Simulation summary

* YbCuSb [P6₃/mmc, hexagonal], zinc atom occupying a copper lattice site (Zn_Cu), 1 out of 8: HSE06 (remark: doubtful: it includes the strain energy of another functional's geometry) substitution energy 0.78 eV